Simulation summary

At the PBEsol level, a (11-20) film of Y2C (about 7 Å thick, with La for the outermost Y) shows a mean distance to the nearest neighbour of 2.339 Å, a height between the outermost atoms of 5.623 Å and a distance from a replaced site to the nearest atom of the rest of the film of 2.354 Å.